LDA (VWN) gives NiPt5Co2 (I4/mmm) (remark: doubtful: it includes the strain energy of another functional's geometry) an energy of mixing from Ni3Co and Pt3Co in the Pm-3m structure of -4.963 meV/atom.